DFT results

formula, symmetry, method, remark, energy of mixing from FeCo3PtNi3 and FeCo3PdNi3 in the P4mm structure [meV/atom]
Fe2Co6PdPtNi6, I4mm, AM05, doubtful: it includes the strain energy of another functional's geometry, -2.050